trigonal Pt1 Se2 (P3̄m1); r2SCAN+rVV10, harmonic (remark: the same as without the splitting, since it is a metal in r²SCAN+rVV10); highest Γ phonon frequency (with NAC) 227 cm⁻¹
tenorite (CuO); GGA-PBEsol (remark: the same as without the splitting, since it is a metal in PBEsol); highest Γ phonon frequency (with NAC) 541 cm⁻¹
AlB2-type MgB₂ (P6/mmm); SCAN (remark: the same as without the splitting, since it is a metal in SCAN); highest Γ phonon frequency (with NAC) 702 cm⁻¹
monoclinic Ag1 Au1 Te4 (P2/c); BEEF-vdW (remark: the same as without the splitting, since it is a metal in BEEF-vdW); highest Γ phonon frequency (with NAC) 155 cm⁻¹
inverse spinel NiFe₂O₄ (Imma); PBEsol+U, on the crystal relaxed again in that; highest Γ phonon frequency (with NAC) 680 cm⁻¹
hexagonal Be (P6₃/mmc); PET-MAD, harmonic, on a structure that the potential relaxed and DFT didn't (remark: the same as without the splitting, since it has no polar mode); highest Γ phonon frequency (with NAC) 658 cm⁻¹
As1 Ga1; HSE06; highest Γ phonon frequency (with NAC) 291 cm⁻¹; wavenumber of the LO mode at the zone centre 291 cm⁻¹ [measured: zone-centre LO phonon 36.3 meV (zinc blende, single crystal, 300 K)]
rutile SnO₂ (P4₂/mnm); r2SCAN, harmonic; highest Γ phonon frequency (with NAC) 764 cm⁻¹
9R-BaRuO₃ (R3̄m); LDA (remark: the same as without the splitting, since it is a metal in LDA); highest Γ phonon frequency (with NAC) 716 cm⁻¹
rutile-type MnF₂; GGA-PBEsol; highest Γ phonon frequency (with NAC) 469 cm⁻¹
Ta₄AlC₃ MAX phase; r²SCAN (remark: the same as without the splitting, since it is a metal in r²SCAN); highest Γ phonon frequency (with NAC) 714 cm⁻¹
anatase TiO2 (I41/amd); GGA-PBE; highest Γ phonon frequency (with NAC) 815 cm⁻¹
orthorhombic I1 Sb1 Se1 (Pnma); RPBE (remark: it relaxed far from the starting structure); highest Γ phonon frequency (with NAC) 228 cm⁻¹
V2AlC MAX phase (P63/mmc); B3LYP (remark: the same as without the splitting, since it is a metal in B3LYP); highest Γ phonon frequency (with NAC) 674 cm⁻¹
Td-WTe₂; rVV10 (remark: the same as without the splitting, since it is a metal in rVV10); highest Γ phonon frequency (with NAC) 222 cm⁻¹
monoclinic Ba2 Cu1 O6 Te1 (C2/m); r2SCAN+U (remark: with HSE06's ε∞); highest Γ phonon frequency (with NAC) 736 cm⁻¹